Rb3LaCe2Te6 [C2/m, no. 12]
functional: r²SCAN+rVV10
electron mass (along a): 17 m_e
electron mass (along b): 17 m_e

BaCr2Se4 [Pmmn, no. 59]
functional: r²SCAN+rVV10
electron mass (along a): 0.90 m_e
electron mass (along c): 1.5 m_e

CsMgVBr6 [C2, no. 5]
functional: r²SCAN+U+rVV10
electron mass (at 2° from the normal to the bc plane): 4.0 m_e
electron mass (along b): 6.5 m_e

Pb4MnSb3O13 [Cm, no. 8]
functional: r²SCAN+U
electron mass (at 2° from [10−1]): 0.30 m_e
electron mass (at 22° from the normal to the ab plane): 0.32 m_e
electron mass (along b): 0.34 m_e

Co2Mn3Cr(PO4)6 [P1, no. 1]
functional: r²SCAN+U
electron mass (at 4° from [101]): 0.79 m_e
electron mass (at 3° from [10−1]): 0.98 m_e

CaAg2NpS4 [I-4m2]
functional: r²SCAN
electron mass (in the ab plane): 2.3 m_e
electron mass (along c): 15 m_e

KNa2Tl3Cl6 [C2/m, no. 12]
functional: r²SCAN+rVV10
electron mass (along b): 0.62 m_e
electron mass (along c): 0.78 m_e
electron mass (normal to the bc plane): 3.4 m_e

YOF [Fddd]
functional: r²SCAN
electron mass (along a): 0.55 m_e
electron mass (along c): 0.60 m_e
electron mass (along b): 0.61 m_e

TlFeCl3 [C2/m, no. 12]
functional: r²SCAN+U+rVV10
electron mass (along b): 20 m_e
electron mass (at 19° from a): 22 m_e
electron mass (at 19° from the normal to the ab plane): 45 m_e

KCd4V3O12 [Cc, no. 9]
functional: r²SCAN
electron mass (along c): 1.4 m_e
electron mass (normal to the bc plane): 26 m_e
electron mass (along b): 28 m_e

Bi2Cu(SeO3)4 [P21/c]
functional: r²SCAN
electron mass (along c): 5.1 m_e
electron mass (along b): 6.1 m_e

Y4Zr3O12 [P-1, no. 2]
functional: r²SCAN
electron mass (at 3° from b): 3.2 m_e
electron mass (at 7° from c): 13 m_e
electron mass (at 4° from the normal to the bc plane): 32 m_e

Ba4GeP4 [P4_2/nmc, no. 137]
functional: r²SCAN+rVV10
electron mass (in the ab plane): 0.54 m_e
electron mass (along c): 0.81 m_e

Cs2UI5Br [Cm]
functional: r²SCAN+U
electron mass (along b): 12 m_e

CoTi(PO4)2 [P1, no. 1]
functional: r²SCAN+U
electron mass (at 7° from [111]): 14 m_e
electron mass (at 15° from [1−10]): 41 m_e
electron mass (at 17° from [01−1]): 49 m_e

C14H13AgBF4N5 [P-1, no. 2]
functional: r²SCAN+rVV10
electron mass (at 15° from a): 6.8 m_e
electron mass (at 10° from [11−1]): 12 m_e

KNaNbBr6 [P-31c]
functional: r²SCAN+rVV10
electron mass (in the ab plane): 3.3 m_e
electron mass (along c): 4.3 m_e

RbTh2(PO4)3 [C2/c]
functional: r²SCAN
electron mass (at 21° from c): 19 m_e
electron mass (along b): 38 m_e
electron mass (at 7° from [101]): 44 m_e

CoCO3 [Pnma, no. 62]
functional: r²SCAN+U
electron mass (along a): 7.8 m_e
electron mass (along c): 15 m_e

AcBrCl2 [Pm, no. 6]
functional: r²SCAN+rVV10
electron mass (at 6° from a): 0.75 m_e
electron mass (at 6° from the normal to the ab plane): 0.76 m_e
electron mass (along b): 0.95 m_e

CuAsS2 [Pnma, no. 62]
functional: r²SCAN+rVV10
electron mass (along b): 0.16 m_e
electron mass (along a): 2.7 m_e
electron mass (along c): 5.1 m_e

Pb4Sn2Sb2O13 [Imm2, no. 44]
functional: r²SCAN
electron mass (along a): 0.29 m_e
electron mass (along c): 0.31 m_e
electron mass (along b): 0.33 m_e

Rb3U2NpO9 [P-3m1, no. 164]
functional: r²SCAN
electron mass (in the ab plane): 18 m_e
electron mass (along c): 27 m_e

K3BeH5 [I4/mcm, no. 140]
functional: r²SCAN
electron mass (in the ab plane): 1.5 m_e
electron mass (along c): 0.56 m_e